DFT results

We ran ωB97M-V//ωB97X-D3(BJ) on the gas-phase dissociation Ge(MeCp)2⁺ (rearranged) → Ge(MeCp) + MeCp⁺ (remark: not checked against measurements; a ground state's spin is unsure) and found that its dissociation energy D_0 is 3.85 eV. We ran ωB97M-V//ωB97X-D3(BJ) on the gas-phase dissociation SeMePh⁺ → SePh⁺ + CH3 (remark: not checked against measurements) and found that its dissociation energy D_0 is 3.03 eV. We ran ωB97M-V//ωB97X-D3(BJ) on the gas-phase dissociation ScCl3(NMe3)⁺ (in loosely held pieces) → ScCl3⁺ + NMe3 (remark: not checked against measurements) and found that its dissociation energy D_0 is 3.56 eV. When the gas-phase dissociation Sn(hmds)(OH)⁻ → Sn(OH)⁻ + hmds (hmds: bis(trimethylsilyl)amido) is calculated with ωB97M-V//ωB97X-D3(BJ) (remark: not checked against measurements), the dissociation energy D_0 is 3.61 eV. We ran ωB97M-V//ωB97X-D3(BJ) on the gas-phase dissociation TeMe(OtBu)⁺ → TeMe⁺ + OtBu (remark: not checked against measurements) and found that its dissociation energy D_0 is 3.05 eV. When the gas-phase dissociation Pt(CO)3(NMe3)⁺ → Pt(CO)3 + NMe3⁺ is calculated with ωB97M-V//ωB97X-D3(BJ) (remark: not checked against measurements), the dissociation energy D_0 is 0.92 eV. We ran ωB97M-V//ωB97X-D3(BJ) on the gas-phase dissociation MnCp(CO)(PH3)⁻ → Mn(CO)(PH3) + Cp⁻ (remark: not checked against measurements) and found that its dissociation energy D_0 is 2.55 eV. When the gas-phase dissociation MnCp(CO)(PH3)⁺ → Mn(CO)(PH3) + Cp⁺ is calculated with ωB97M-V//ωB97X-D3(BJ) (remark: not checked against measurements; a ground state's spin is unsure), the dissociation energy D_0 is 6.38 eV.